{"formula": "ordered Mg0.5Cd0.5Se0.25S0.75", "sg": "Imm2", "xc": "PET-OMAD-S (machine-learned potential)", "formation enthalpy [eV/atom]": -1.0}
{"formula": "BaMoO4", "sg": "I4_1/amd", "xc": "hybrid DFT (HSE06)", "computed band gap E_g [eV]": 5.4, "lab value": "BaMoO4 (scheelite, I41/a): optical gap 4.5 eV (powder, ball-milled 5 h at 500 rpm, crystallite size 24 nm, UV-Vis absorption)"}